Q: What does r2SCAN give for trigonal RbFeIO₆ [P312]?
A: The ΔHf is -1.00 eV/atom.

Task: estimate the r2SCAN result for monoclinic La₈CoRh₂Au [P2/m].
Answer: cobalt electric field gradient (Vzz) -9.32 ×10²¹ V/m², cobalt electric field gradient (EFG) asymmetry parameter 0.23, Co quadrupolar coupling constant CQ (absolute value) 94.7 MHz, highest ν_NQR(Co) 20.2 MHz, rhodium electric field gradient (Vzz) -11.4 ×10²¹ V/m² and rhodium electric field gradient (EFG) asymmetry parameter 0.86